Fm-3m ZrO2(110) on Fm-3m KBr(100) | r²SCAN+rVV10 with HSE06 band edges | VBO (ZrO2 relative to KBr) -0.272 eV | CBO (ZrO2 relative to KBr) -0.793 eV
CaCd2P2(0001) [P-3m1]/CdS(111)A [F-43m] heterointerface | r²SCAN+rVV10 with HSE06 band edges | VBO (CaCd2P2 relative to CdS) 1.50 eV | CBO (CaCd2P2 relative to CdS) 1.01 eV
AgAlSe2(101) [I-42d]/InSe(0001) [P63/mmc] heterointerface | r²SCAN+rVV10 with HSE06 band edges | VBO (AgAlSe2 relative to InSe) -0.200 eV | CBO (AgAlSe2 relative to InSe) 0.990 eV
Pnma Ca2Ge(011) on Cmcm Ta3N5(001) | r²SCAN+rVV10 with HSE06 band edges | VBO (Ca2Ge relative to Ta3N5) 2.35 eV | CBO (Ca2Ge relative to Ta3N5) 0.805 eV
RbYS2(11-20) [R-3m]/CdSe(11-20) [P63mc] heterointerface | r²SCAN+rVV10 with HSE06 band edges | VBO (RbYS2 relative to CdSe) -0.447 eV | CBO (RbYS2 relative to CdSe) 1.32 eV
SrZnO2(100) [Pnma]/Si(111) [Fd-3m] heterointerface, lattice match 2 | r²SCAN+rVV10 with HSE06 band edges | VBO (SrZnO2 relative to Si) -1.98 eV | CBO (SrZnO2 relative to Si) 0.759 eV
GdNbO4(110) [C2/c]/BiVO4(11-1) [C2/c] heterointerface | r²SCAN+rVV10 with HSE06 band edges (remark: 4f levels left out) | VBO (GdNbO4 relative to BiVO4) -0.944 eV | CBO (GdNbO4 relative to BiVO4) 1.10 eV
Ag2SiO3(001) [P212121]/BAsO4(100) [I-4] heterointerface | r²SCAN+rVV10 with HSE06 band edges | VBO (Ag2SiO3 relative to BAsO4) 3.31 eV | CBO (Ag2SiO3 relative to BAsO4) -1.41 eV
BaCu2O2(100) [I41/amd]/Si(110) [Fd-3m] heterointerface, lattice match 4 | r²SCAN+rVV10 with HSE06 band edges | VBO (BaCu2O2 relative to Si) -0.826 eV | CBO (BaCu2O2 relative to Si) 0.643 eV
BaNiO3(10-10) [P63/mmc]/KAgO(101) [I4/mmm] heterointerface | r²SCAN+rVV10 with HSE06 band edges | VBO (BaNiO3 relative to KAgO) -1.09 eV | CBO (BaNiO3 relative to KAgO) -0.851 eV
BaNiF6(11-20) [R-3m]/MoTe2(0001) [P63/mmc] heterointerface | r²SCAN+rVV10 with HSE06 band edges | VBO (BaNiF6 relative to MoTe2) -3.34 eV | CBO (BaNiF6 relative to MoTe2) -0.563 eV
ScPtSb(110) [F-43m]/Ca4Sb2O(001) [I4/mmm] heterointerface, lattice match 2 | r²SCAN+rVV10 with HSE06 band edges | VBO (ScPtSb relative to Ca4Sb2O) 1.03 eV | CBO (ScPtSb relative to Ca4Sb2O) 0.439 eV
LaVO4(010) [P21/c]/Si3Ge(210) [P-4m2] [diamond structure (310)] heterointerface | r²SCAN+rVV10 with HSE06 band edges | VBO (LaVO4 relative to Si3Ge) -4.41 eV | CBO (LaVO4 relative to Si3Ge) -0.114 eV
Ba2In2O5(100) [Ima2]/MgH2(110) [P42/mnm] heterointerface | r²SCAN+rVV10 with HSE06 band edges | VBO (Ba2In2O5 relative to MgH2) 1.91 eV | CBO (Ba2In2O5 relative to MgH2) -0.786 eV
ZnS(110) [F-43m]/Y3TaO7(100) [C2221] heterointerface | r²SCAN+rVV10 with HSE06 band edges | VBO (ZnS relative to Y3TaO7) 0.745 eV | CBO (ZnS relative to Y3TaO7) -0.916 eV
In4Sn3O12(001) [P-1]/Na2S(111) [Fm-3m] heterointerface | r²SCAN+rVV10 with HSE06 band edges | VBO (In4Sn3O12 relative to Na2S) -2.58 eV | CBO (In4Sn3O12 relative to Na2S) -3.39 eV